Calculated properties

DD-PBE0 gives H_i defect in amorphous Ga-Zn oxide, cation ratio Ga:Zn = 2:1 (number of atoms: 168, sample index: 7, Fermi level: CBM, reference: ½H2) (remark: a learned potential made the glass; not checked against measurements; includes a lasting rearrangement of the glass) a most-stable-site formation energy (charge -1, OH plus two adjacent trapped electrons) of -0.51 eV.
HISS gives oxygen vacancy in amorphous indium–gallium–zinc oxide (In:Ga:Zn atomic ratio 2:1:1) (number of atoms: 171, sample index: 7, Fermi level: CBM, reference: ½O2) (remark: a learned potential made the glass; not checked against measurements) a formation energy E^f[X^q] of the lowest-energy site, q = +2 of 2.47 eV and a formation energy E^f[X^q] of the lowest-energy site, q = 0 of 2.65 eV.